DFT results

At the r²SCAN+rVV10 level, Pm-3m SrMg(100) on Pnnm Pd2B(010) shows a W_sep of 3.17 J m⁻², a minimum atom–atom distance between film and substrate of 2.42 Å and a contact potential Vc of -1.13 eV.

According to r²SCAN+rVV10, the 2D heterostructure MgBr2/PdSe2 has a binding energy per unit area of 10.4 meV Å⁻², an interlayer distance of 3.42 Å and a dipole-induced potential step at the interface of -0.111 eV.

At the r²SCAN+rVV10 with HSE06 band edges level, BaHCl (001) grown on tetragonal HfO2 (001) shows a VBO (BaHCl relative to HfO2) of 2.25 eV and a CBO (BaHCl relative to HfO2) of 0.380 eV.

At the r²SCAN+rVV10 level, Cm ScAl3N4(010) [wurtzite (11-20)] on P-4m2 Ga2AsP(100) [zincblende (110)] shows a W_sep of 1.28 J m⁻², a minimum atom–atom distance between film and substrate of 1.76 Å and an interfacial dipole shift of -1.14 eV.

According to r2SCAN meta-GGA, Hf4AgZn (No. 123) has a density of 12.28 g cm⁻³, an energy relative to competing phases of -1 meV/atom, an energy of cohesion of 5.12 eV per atom and a total density of states (TDOS) at EF of 0.51 per eV per atom.

At the r²SCAN+rVV10 level, MgO2H2 (0001) grown on Ga4GeO8 (201), lattice match 2 shows a W_sep of 0.434 J m⁻², a minimum atom–atom distance between film and substrate of 1.71 Å and an interfacial dipole shift of -2.26 eV.

At the r²SCAN+rVV10 level, Sr2Ge (100) grown on InBO3 (10-11) shows a W_sep of 2.09 J m⁻², a minimum atom–atom distance between film and substrate of 2.39 Å and an interfacial dipole shift of -1.33 eV.

At the r²SCAN+rVV10 level, Fm-3m Ag(111) on R-3m NaErS2(0001) (remark: this method failed a lab check: work of separation) shows a W_sep of 0.423 J m⁻².

At the r2SCAN meta-GGA level, Sc5O2 (No. 15) shows a density of 3.64 g cm⁻³, an energy relative to competing phases of 47 meV/atom, an energy of cohesion of 5.48 eV per atom and a total density of states (TDOS) at EF of 0.17 per eV per atom.

According to r²SCAN+rVV10, CaNb2O4 (100) grown on Xe (100) has a W_sep of 0.210 J m⁻², a minimum atom–atom distance between film and substrate of 3.10 Å and an interfacial dipole shift of 0.964 eV.

At the r2SCAN meta-GGA level, Zr6N (No. 162) shows a bulk modulus K of 111 GPa.

At the r²SCAN+rVV10 level, BiFeO3 (11-20) grown on ZnAs (010) shows a W_sep of 1.36 J m⁻², a minimum atom–atom distance between film and substrate of 1.94 Å and an interfacial dipole shift of 0.502 eV.